First-principles data

## trigonal Sn3SSe5 (space group P3m1)
PW91 results
remark: doubtful: it includes the strain energy of another functional's geometry
formation energy: -0.34 eV atom⁻¹

## HfV3N4 (space group P4/mmm)
optB88-vdW results
remark: doubtful: it includes the strain energy of another functional's geometry
formation energy: -1.32 eV atom⁻¹

## trigonal In3GaTeSe3 (space group P3m1)
PBEsol+D3(BJ) results
remark: doubtful: it includes the strain energy of another functional's geometry
formation energy: -0.37 eV atom⁻¹

## Cu4InBi (space group P-6m2)
r2SCAN meta-GGA results
formation energy: 0.27 eV atom⁻¹

## ZnO
DFT (PBE) results
formation energy: -1.44 eV atom⁻¹
experiment: formation enthalpy -83.17 kcal/mol (wurtzite)

## monoclinic Zn2Sn2Se3Te3 (space group Cm)
RPBE+D3 results
remark: doubtful: it includes the strain energy of another functional's geometry
formation energy: -0.22 eV atom⁻¹

## HfZr2N3 (space group I4/mmm)
DFT (PBE) results
formation energy: -1.76 eV atom⁻¹

## orthorhombic Hf2TiO6 (space group Immm)
r2SCAN meta-GGA results
formation energy: -3.57 eV atom⁻¹